First-principles data

W2Ru5Pt [Amm2] by HSE12 => density of states within about 0.2 eV of the Fermi level 0.282 states/eV per atom
Mg<sub>2</sub>Ir<sub>2</sub>Ga<sub>3</sub> [No. 12] by mBEEF => density of states within about 0.2 eV of the Fermi level 0.369 states/eV per atom